With SevenNet-l3i5 (machine-learned potential), we obtain for Sc3RbCu2O6 [C2/m] (remark: doubtful: the cell and its end members may not have kept one structure) an alloy formation enthalpy from the R-3m parent compounds ScCuO2 and ScRbO2 of 116.3 meV atom⁻¹.